Computed values

Formula  Symmetry  Theory  Mean bond length at the In site for 6-fold coordination [Å]  Mean bond length at the Y site for 6-fold coordination [Å]
Y7In2Se3  C2/m, no. 12  DFT-r2SCAN  3.266  3.129